Within r²SCAN, tetragonal Ir2Ti2Ca (space group I4/mmm) (under an applied pressure of 2.5 GPa) is found to have a min. optical phonon freq. at Γ (imag. as negative) of 111.8 1/cm.

Within BEEF-vdW, Cr3Si (space group Pm-3n) is found to have an electronic density of states near the Fermi level (within about 0.4 eV) of 0.734 states/eV per atom.